DFT results

DFT (PBEsol) run on MgCdHg2Se4 (space group P3m1, No. 156), P3m1 chemical order, 10% hetero-pairs finished: energy relative to the P3m1 order with 20% unlike pairs = -1.513 meV/atom